[r2SCAN+rVV10] Y-doped wurtzite AlN with Y on 33.3% of cation sites, (0001)-oriented film at 0% biaxial strain, single Al32Y16N48 special quasirandom structure: (Z*11 + Z*22)/2 of Al, mean, with axis 3 along c = 2.62 e, Z*33(Al), mean, with axis 3 along c = 2.72 e, (Z*11 + Z*22)/2 of Y, mean, with axis 3 along c = 3.19 e, Z*33(Y), mean, with axis 3 along c = 3.35 e, (Z*11 + Z*22)/2 of N, mean, with axis 3 along c = -2.81 e, Z*33(N), mean, with axis 3 along c = -2.93 e
[r2SCAN+rVV10] wurtzite Al0.67Sc0.33N alloyed with Mg and Hf at 8.33% and 8.33% of the cation sites, respectively, zero pressure, one Al24Sc16Hf4Mg4N48 SQS: (Z*11 + Z*22)/2 of Al, mean, with axis 3 along c = 2.68 e, Z*33(Al), mean, with axis 3 along c = 2.79 e, (Z*11 + Z*22)/2 of Sc, mean, with axis 3 along c = 3.00 e, Z*33(Sc), mean, with axis 3 along c = 3.31 e, (Z*11 + Z*22)/2 of Hf, mean, with axis 3 along c = 3.61 e, Z*33(Hf), mean, with axis 3 along c = 4.34 e
[r2SCAN+rVV10] wurtzite AlN alloyed with Zn and Hf at 16.7% and 16.7% of the cation sites, respectively, (0001)-oriented film at +2% biaxial strain, single Al32Zn8Hf8N48 special quasirandom structure: (Z*11 + Z*22)/2 of Al, mean, with axis 3 along c = 2.64 e, Z*33(Al), mean, with axis 3 along c = 2.80 e, (Z*11 + Z*22)/2 of Zn, mean, with axis 3 along c = 1.88 e, Z*33(Zn), mean, with axis 3 along c = 1.99 e, (Z*11 + Z*22)/2 of Hf, mean, with axis 3 along c = 3.60 e, Z*33(Hf), mean, with axis 3 along c = 4.27 e
[r2SCAN+rVV10] wurtzite AlN alloyed with Li and Hf at 4.17% and 8.33% of the cation sites, respectively, zero pressure, one Al42Hf4Li2N48 SQS: (Z*11 + Z*22)/2 of Al, mean, with axis 3 along c = 2.57 e, Z*33(Al), mean, with axis 3 along c = 2.72 e, (Z*11 + Z*22)/2 of Hf, mean, with axis 3 along c = 3.50 e, Z*33(Hf), mean, with axis 3 along c = 3.97 e, (Z*11 + Z*22)/2 of Li, mean, with axis 3 along c = 0.89 e, Z*33(Li), mean, with axis 3 along c = 0.96 e
[r2SCAN+rVV10] wurtzite AlN:Hf with 6.25% cation-site substitution and 2.08% of cation sites vacant for charge compensation, (0001)-oriented film at +2% biaxial strain, single Al44Hf3N48 special quasirandom structure: (Z*11 + Z*22)/2 of Al, mean, with axis 3 along c = 2.57 e, Z*33(Al), mean, with axis 3 along c = 2.74 e, (Z*11 + Z*22)/2 of Hf, mean, with axis 3 along c = 3.44 e, Z*33(Hf), mean, with axis 3 along c = 4.10 e, (Z*11 + Z*22)/2 of N, mean, with axis 3 along c = -2.57 e, Z*33(N), mean, with axis 3 along c = -2.77 e
[r2SCAN+rVV10] HfO2 (polar orthorhombic, No. 29) doped with Al and Ta on 6.25% and 6.25% of the cation sites respectively, (001)-oriented film at 0% biaxial strain, single Hf28Al2Ta2O64 special quasirandom structure: average Born effective charge of Al = 3.43 e, average Born effective charge of Hf = 5.19 e, average Born effective charge of Ta = 6.13 e, average Born effective charge of O = -2.57 e
[r2SCAN+rVV10] wurtzite Al0.75Sc0.25N doped with Zn on 12.5% of cation sites and charge-compensated by vacancies on 4.17% of the N sites, zero pressure, one Al30Sc12Zn6N46 SQS: (Z*11 + Z*22)/2 of Al, mean, with axis 3 along c = 2.59 e, Z*33(Al), mean, with axis 3 along c = 2.71 e, (Z*11 + Z*22)/2 of Zn, mean, with axis 3 along c = 1.67 e, Z*33(Zn), mean, with axis 3 along c = 2.01 e, (Z*11 + Z*22)/2 of Sc, mean, with axis 3 along c = 3.00 e, Z*33(Sc), mean, with axis 3 along c = 3.33 e
[r2SCAN+rVV10] wurtzite Al0.67Sc0.33N with compensating vacancies on 2.08% of the cation sites and compensating vacancies on 2.08% of the N sites, stress-free, one quasi-random Al31Sc16N47 cell: (Z*11 + Z*22)/2 of Al, mean, with axis 3 along c = 2.61 e, Z*33(Al), mean, with axis 3 along c = 2.73 e, (Z*11 + Z*22)/2 of Sc, mean, with axis 3 along c = 3.01 e, Z*33(Sc), mean, with axis 3 along c = 3.35 e, (Z*11 + Z*22)/2 of N, mean, with axis 3 along c = -2.75 e, Z*33(N), mean, with axis 3 along c = -2.94 e
[r2SCAN+rVV10] Al-W co-doped m-ZrO2 (P21/c), 12.5 cat% Al and 6.25 cat% W, zero pressure, one Zr26Al4W2O64 SQS: average Born effective charge of Al = 3.41 e, average Born effective charge of Zr = 5.27 e, average Born effective charge of W = 6.46 e, average Born effective charge of O = -2.56 e
[r2SCAN+rVV10] wurtzite AlN with Yb on 33.3% of the cation sites, stress-free, one quasi-random Al32Yb16N48 cell: (Z*11 + Z*22)/2 of Al, mean, with axis 3 along c = 2.62 e, Z*33(Al), mean, with axis 3 along c = 2.73 e, (Z*11 + Z*22)/2 of Yb, mean, with axis 3 along c = 2.93 e, Z*33(Yb), mean, with axis 3 along c = 3.20 e, (Z*11 + Z*22)/2 of N, mean, with axis 3 along c = -2.72 e, Z*33(N), mean, with axis 3 along c = -2.89 e
[r2SCAN+rVV10] Ga-doped wurtzite Al0.67Sc0.33N with Ga on 16.7% of cation sites, (0001)-oriented film at +2% biaxial strain, single Al24Sc16Ga8N48 special quasirandom structure: (Z*11 + Z*22)/2 of Al, mean, with axis 3 along c = 2.66 e, Z*33(Al), mean, with axis 3 along c = 2.77 e, (Z*11 + Z*22)/2 of Sc, mean, with axis 3 along c = 3.00 e, Z*33(Sc), mean, with axis 3 along c = 3.37 e, (Z*11 + Z*22)/2 of Ga, mean, with axis 3 along c = 2.69 e, Z*33(Ga), mean, with axis 3 along c = 2.92 e
[r2SCAN+rVV10] La-doped wurtzite Al0.75Sc0.25N with La on 4.17% of cation sites, zero pressure, one Al34Sc12La2N48 SQS: (Z*11 + Z*22)/2 of Al, mean, with axis 3 along c = 2.62 e, Z*33(Al), mean, with axis 3 along c = 2.71 e, (Z*11 + Z*22)/2 of Sc, mean, with axis 3 along c = 3.04 e, Z*33(Sc), mean, with axis 3 along c = 3.28 e, (Z*11 + Z*22)/2 of La, mean, with axis 3 along c = 3.88 e, Z*33(La), mean, with axis 3 along c = 3.91 e
[r2SCAN+rVV10] wurtzite-type AlN doped with magnesium on 8.33% of the cation sites and oxygen on 8.33% of the anion sites, zero pressure, one Al44Mg4N44O4 SQS: (Z*11 + Z*22)/2 of Al, mean, with axis 3 along c = 2.52 e, Z*33(Al), mean, with axis 3 along c = 2.68 e, (Z*11 + Z*22)/2 of Mg, mean, with axis 3 along c = 1.92 e, Z*33(Mg), mean, with axis 3 along c = 2.01 e, (Z*11 + Z*22)/2 of N, mean, with axis 3 along c = -2.49 e, Z*33(N), mean, with axis 3 along c = -2.64 e
[r2SCAN+rVV10] In-doped wurtzite AlN with In on 8.33% of cation sites, (0001)-oriented film at -1% biaxial strain, single Al44In4N48 special quasirandom structure: (Z*11 + Z*22)/2 of Al, mean, with axis 3 along c = 2.54 e, Z*33(Al), mean, with axis 3 along c = 2.68 e, (Z*11 + Z*22)/2 of In, mean, with axis 3 along c = 2.60 e, Z*33(In), mean, with axis 3 along c = 2.79 e, (Z*11 + Z*22)/2 of N, mean, with axis 3 along c = -2.55 e, Z*33(N), mean, with axis 3 along c = -2.69 e
[r2SCAN+rVV10] P21/c ZrO2 co-doped with 3.12% Al and 3.12% Gd on the cation sublattice, charge-compensated by vacancies on 1.56% of O sites, zero pressure, one Zr30AlGdO63 SQS: average Born effective charge of Al = 3.35 e, average Born effective charge of Zr = 5.26 e, average Born effective charge of Gd = 3.99 e, average Born effective charge of O = -2.62 e
[r2SCAN+rVV10] t-Hf0.5Zr0.5O2 (space group P42/nmc) co-doped with 12.5% Al and 6.25% Ce on cation sites plus 3.12% compensating V_O per O site, zero pressure, one Hf13Zr13Al4Ce2O62 SQS (remark: the tetragonal cell is distorted, and is tetragonal only on average): average Born effective charge of Al = 3.15 e, average Born effective charge of Hf = 5.17 e, average Born effective charge of Zr = 5.27 e, average Born effective charge of Ce = 5.32 e, average Born effective charge of O = -2.56 e